A Ru interstitial defect in alpha-aluminium oxide [No. 167] (spin-1/2 center with charge +3 and roughly C1 symmetry) was studied in HSE06, where its sum of Al atomic spin populations equals 0.01 electrons, its sum of O atomic spin populations equals 0.18 electrons and its sum of Ru atomic spin populations equals 0.81 electrons.
A substitutional C impurity at the N site next to a substitutional O impurity at the N site in wurtzite aluminium nitride [No. 186] (spin-1/2 center with charge +1 and roughly C1 symmetry) was studied in HSE06, where its sum of Al atomic spin populations equals 0.14 electrons, its sum of C atomic spin populations equals 0.61 electrons, its sum of N atomic spin populations equals 0.25 electrons and its sum of O atomic spin populations equals 0.00 electrons.